First-principles data

We ran DFT-PBEsol on Si substituting for Ni at the Σ3 (111)[1-10] symmetric tilt grain boundary in CsCl-type NiAl (one solute atom per 0.57 nm²) (remark: not checked against measurements) and found that its segregation energy from a substitutional site in bulk NiAl (negative if bound) (most stable site) is -1.22 eV.
When S replacing Ni at the coincidence interface between NiAl(110) and Ru(0001) (one impurity atom per 0.93 nm², near-coincidence match of 8:15 surface cells, in-plane rotation 30°, misfit accommodated by straining the ruthenium -0.2% and -2.2%) is calculated with RPBE (remark: not checked against measurements; an idealized interface, with no sites tried inside the Ru; the solute relaxes over 1 Å off that site), the segregation energy from a substitutional site in bulk NiAl (negative if bound) (most stable site) is -1.74 eV.
We ran DFT-r2SCAN on Cl substituting for Al at the metastable form of the coincidence interface of NiAl(110) with N-terminated wurtzite AlN(000-1) (substituting for Al 1.7 Å from the interface plane, one solute atom per 0.93 nm², matched at 8:11 surface cells, rotated by 12.4°, AlN strained by 3.7% and -2.7%) (remark: not checked against measurements; an idealized interface, with no sites tried inside the AlN; the clean interface may be only metastable; the solute relaxes over 1 Å off that site) and found that its segregation energy from a substitutional site in bulk NiAl (negative if bound) is -2.06 eV.
We ran DFT-r2SCAN on Cl substituting for Al at the coincidence interface of NiAl(110) with O-terminated α-quartz SiO2(0001) (one solute atom per 1.74 nm², matched at 15:8 surface cells, rotated by 30°, SiO2 strained by 2.9% and 0.8%) (remark: not checked against measurements; an idealized interface, with no sites tried inside the SiO2; the partner has distorted; a lower, rearranged form isn't counted; the solute relaxes over 1 Å off that site) and found that its segregation energy from a substitutional site in bulk NiAl (negative if bound) (most stable site) is -4.17 eV.
When S-for-Al substitution at the CSL interface of NiAl(110) and 3C-SiC(111) (Si-terminated) (on the most strongly compressed Al site, 1.16 nm²/solute, 10:14 matched surface cells, rotated 10.9°, SiC strained by 1.4%/-0.6%) is calculated with DFT-r2SCAN (remark: not checked against measurements; an idealized interface, with no sites tried inside the SiC), the segregation energy from a substitutional site in bulk NiAl (negative if bound) is -0.15 eV.